Computed values

r²SCAN gives a Ni interstitial in cubic AlP (remark: a lower state may be missing) a number of unpaired electrons in the +2 charge state of 2, a number of unpaired electrons in the +1 charge state of 1, a number of unpaired electrons in the 0 charge state of 0.0, a Ni site-projected magnetic moment inside the PAW augmentation sphere, defect charge +2 of 1.01 μ_B and a Ni site-projected magnetic moment inside the PAW augmentation sphere, defect charge +1 of 0.64 μ_B.